Calculated properties

formula; symmetry; case; theory; remark; result; experiment
Y₂Ir₃Rh intermetallic; R3̄m; -; DFT-r2SCAN; -; average volume per atom 17.8 Å³ per atom; -
AgSnSb; Pbca; -; PET-MAD-S 1.6 (machine-learned potential); -; average volume per atom 25.2 Å³ per atom; -
barium hafnium arsenide BaHfAs₂; C2/m; -; DFT-r2SCAN; -; incompressibility 69 GPa; -
CoCuAl₃ intermetallic; R3m; -; SevenNet-l3i5 (machine-learned potential); without LO-TO splitting; ω_max(Γ) 336 1/cm; -
PtCuAl intermetallic; F4̄3m; (110) surface, 10.2 Å thick film; vdW-DF-cx; -; workfunction 4.63 eV; -
Li2UN2; P-3m1; (11-20) surface, 5.2 Å film; DFT-PBEsol; -; "average nearest-neighbor distance 1.991 Å; extent of the slab's atomic coordinates along the surface normal 5.139 Å; minimum atomic pair distance r_min 1.905 Å"; -
Ir₇Rh₃ intermetallic; C2/m; (010) surface, 5.7 Å thick film; DFT-HSE06; doubtful: it includes the strain energy of another functional's geometry; specific surface energy 3.19 J/m^2; -
barium palladium telluride BaPdTe; P6₃/mmc; Y-for-Ba substitution, sublattice concentration 1/8; r2SCAN+D3(BJ); -; energy of substitution 1.59 eV; -
manganese gallium silicide Mn₂Ga₂Si; -; (0001) surface slab, approximately 10 Å thick, indexed in the unit cell of the ordered structure; DFT (LDA); -; theoretical bandgap energy 0.00 eV; -
monoclinic wolframite-type copper tungstate(010) slab; -; 5.5 Å thick film; PBEsol+SOC; not the ground state; workfunction 6.87 eV; -
Ti₂Pd₂InBi intermetallic; I4̄2d; (110) surface, 6.6 Å thick film; DFT-r2SCAN; -; specific surface energy 1.51 J/m^2; -
gallium aluminum phosphide Ga₅Al₃P₈; Pmm2; -; DFT-PBEsol; -; "unit-cell edge length a 3.855 Å; lattice parameter b 15.42 Å; unit cell dimension c 5.450 Å"; -
HfSeTe; P3̄m1; two-dimensional structure, 1-layer slab; r2SCAN+D3(BJ); -; cleaving energy 0.33 J/m^2; -
lithium tin bromide LiSnBr₃; P2₁/m; (010) surface, 6.5 Å thick film; PET-OMat-S (machine-learned potential); -; specific surface energy 0.15 J/m^2; -
Pt₂Ni₅Ga₂ intermetallic; C2/m; (110) surface, 6.8 Å thick film; MACE-MPA-0 (machine-learned potential); -; specific surface energy 1.97 J/m^2; -
Na₄Au₂AsSb; Amm2; neutral As-site vacancy, cell size N_atoms = 32; AK13; -; "theoretical largest energy gap near the Fermi level 1.071 eV; theoretical energy of the lowest unoccupied state relative to the highest occupied state 0.000 eV"; -
gold gallium sulfide AuGaS₂; R3̄m; Br-for-S substitution, doped with 7.14% bromine; r2SCAN+rVV10; -; "theoretical largest energy gap near the Fermi level 1.026 eV; theoretical energy of the lowest unoccupied state relative to the highest occupied state 0.000 eV"; -
Ca2Sn2AsP; P4mm; -; DFT-PBEsol; without LO-TO splitting; ω_max(Γ) 333 1/cm; -
TiPt₃ intermetallic; -; (100) surface slab, approximately 8 Å thick; DFT-PBEsol; -; density of states N(E) averaged over approximately EF ± 0.2 eV 0.866 states/eV per atom; -
TaWSSe3; Cm; Sb substituting for Se (site 1 of 6), 1 in 12; rVV10; -; energy of substitution 1.81 eV; -
cadmium sulfide; P4₂/mnm; -; TM; -; theoretical bandgap energy 1.39 eV; CdS (phase not stated): band gap = 2.42 eV (direct, bulk)
copper nickel selenide Cu₃NiSe₄; P4̄3m; -; DFT-r2SCAN; -; average volume per atom 20.5 Å³ per atom; -
Na₃LiCa₂N₂I₂; Fmmm; Sb-for-Ca substitution, sublattice concentration 1/6; DFT-PBEsol; -; "net spin magnetic moment per cell 1 μ_B; max. atomic spin moment ms 0.166 μ_B"; -
Ti₂TaW₂Mo₄ intermetallic; C2/m; (001) surface, 13.4 Å thick film; HSE12s; -; density of states N(E) averaged over approximately EF ± 0.2 eV 0.732 states/eV per atom; -